First-principles data

carbon (C) (No. 227), under isotropic tensile stress by r²SCAN → C–C distance for the most elongated neighbor pair under 22% average linear strain 1.880 Å